Computed values

Cu2P2S7 [C2/m] | MACE-MPA-0 (machine-learned potential) (remark: doubtful: it relaxed to a cell whose proportions differ from the given one's by over 8%) | lowest ω_opt(Γ) (< 0 if imaginary) -116.0 1/cm